compound	symmetry	system	lab value	theory	remark	result
PbSiCl6	#5	under uniaxial strain of +1.2% in the [100] direction	-	RPBE+D3	doubtful	electron effective mass 1.99 mₑ
MnFePtPd	#99	-	-	PBEsol	-	calculated density 12.28 g/cm3; mean nearest-neighbor separation 2.615 Å; unit cell dimension a 3.163 Å; unit cell dimension c 5.575 Å; mean bond length between the Pd site and its 14 nearest neighbours 2.823 Å
Cu6InSn	P4/mmm	-	-	MACE-MPA-0 (machine-learned potential)	-	K0 111 GPa
ordered GaTe0.5Se0.25S0.25	-	atomically thin sheet, strained +2.4% along both in-plane axes	-	SCAN	doubtful	CBM depth below vacuum 4.03 eV
VPtS4	#10	at 0.5 GPa	-	r²SCAN+D3(BJ)	-	total magnetic moment per atom 0.19 μB/atom
PbWSe4	#10	-	-	MACE-MPA-0 (machine-learned potential)	doubtful: it includes the strain energy of another functional's geometry	ΔEf -0.18 eV atom⁻¹
BaMgOSe	#6	-	-	PBE	doubtful	mh* (harmonic average over directions) 0.775 mₑ
CdGa2GeN4	#82	-1.5% (001) biaxial strain	-	WC	doubtful	mh* (harmonic average over directions) 0.312 mₑ
Li2NbAsO6	#146	under uniaxial strain of +3% in the [0001] direction, other dimensions fixed	-	PET-OMat-S+D3(BJ) (machine-learned potential)	-	energy relative to the unstrained structure 3.062 meV per atom; axial stress under uniaxial loading (tensile positive) 3.239 GPa
ordered Hf0.75Zr0.25O2	#25	-	-	PBE	-	distance from oxygen to the furthest atom in its first coordination sphere 2.077 Å
NaYIr5Ag5	Cmm2	-	-	vdW-DF-cx	-	theoretical E_gap 0.00 eV
Sr2HfTiO6	I4/m	-0.5% biaxial strain in the (001) plane	-	PBEsol	-	cell volume per atom 12.6 Å³/atom
ordered Ga0.5Al0.5N	#156	+0.5% (0001) biaxial strain	-	PBE	doubtful: it includes the strain energy of another functional's geometry	energy relative to the unstrained structure -2.022 meV per atom
CuPt-ordered InGaP2	R3m	+3% biaxial strain in the (0001) plane	unstrained InGaP2 (CuPt-ordered, R3m): band gap = 1.8 eV (298 K, approximate, spontaneously ordered sample)	GLLB-SC	-	theoretical Eg (direct) 1.171 eV
ordered In0.25Ga0.75Te	#156	under uniaxial strain of +0.75% in the [1-100] direction	-	rVV10	-	cell volume per atom 33.0 Å³/atom
ordered In0.5Al0.5N	#26	+2.4% (001) biaxial strain	In0.5Al0.5N (alloy, wurtzite, P63mc): optical gap = 2.56 eV (film, sputtered on sapphire, degenerate n-type 10^20-10^21 cm-3, Burstein-Moss shifted)	HSE06@PBE	-	theoretical E_gap 2.23 eV
ZnSc2O4	#227	-	-	HSE06	-	theoretical E_gap 4.88 eV
TiNiTe4	#10	-	-	BLYP	doubtful: it includes the strain energy of another functional's geometry	ΔEf -0.23 eV atom⁻¹
Cd2In3AlO8	R-3m	-	-	LAK	-	theoretical E_gap 1.94 eV
wurtzite AlAs	-	-	AlAs (F-43m): shear modulus = 44 GPa, Young's modulus = 116 GPa	PW91	-	G_VRH 38.89 GPa; E_Hill 97.92 GPa; C11 124.9 GPa; C12 45.38 GPa; C13 31.62 GPa
rock salt SiC	-	-	-	r²SCAN+D4	doubtful: it includes the strain energy of another functional's geometry	relative energy E_rel (reference: P3m1 structure) 811.5 meV per atom
CaPdH3	#221	fixed CaNiH3 cell	-	LDA	doubtful	density of states within about 0.2 eV of the Fermi energy 0.129 states/eV per atom
1T-PdTe2	-	at 1.5 GPa	-	PBEsol	-	volumetric change -2.076 %
ZrBr4	#13	-	-	PBE+D3(BJ)	-	cell volume per atom 32.3 Å³/atom
RuMn3O8	Pm	-	-	PBEsol	not the ground state; doubtful	total magnetic moment per atom 0.59 μB/atom
TiNbO4	#65	-	-	PBEsol	-	cell volume per atom 11.0 Å³/atom
La2TiNiO6	#123	-	-	MACE-MPA-0 (machine-learned potential)	-	cell volume per atom 12.2 Å³/atom
LiInHf2O6	R3	-1% uniaxial strain along [0001]	-	MACE-MPA-0 (machine-learned potential)	-	cell volume per atom 12.5 Å³/atom
YScN2	#123	under uniaxial strain of -0.8% in the [110] direction	-	PBE	-	unit cell dimension a 3.337 Å; unit cell dimension c 4.727 Å; calculated density 5.106 g/cm3; mean nearest-neighbor separation 2.348 Å; minimum distance from Sc to its nearest neighbors 2.348 Å; distance from scandium to the furthest atom in its first coordination sphere 2.371 Å
CdMgSn2O6	R3	+1.2% biaxial strain in the (11-20) plane	-	MACE-MPA-0 (machine-learned potential)	-	energy relative to the unstrained structure 2.398 meV per atom; half-trace of the in-plane stress tensor (compression negative) 2.514 GPa
bcc Sn	-	-	-	GFN1-xTB (tight binding)	-	relative energy E_rel (reference: Pm-3m structure) -644.7 meV per atom
half-Heusler TaFeSb	-	+1% equibiaxial strain in (001), other strain components zero	-	PBEsol	without LO-TO splitting	maximum zone-center phonon frequency (no LO-TO splitting) 269 cm⁻¹